With PBEsol, we obtain for Sc15Mo3N16F2 (C2, No. 5) (intermediate pair) a density of states within about 0.4 eV of the Fermi level of 0.288 states/eV per atom and an interaction energy of the pair (negative for attraction) of 0.811 eV.
With PBEsol, we obtain for the (11-20) Na2CdSTe surface (P3m1, No. 156) (film thickness 6.8 Å) a surface energy of 0.4 J/m².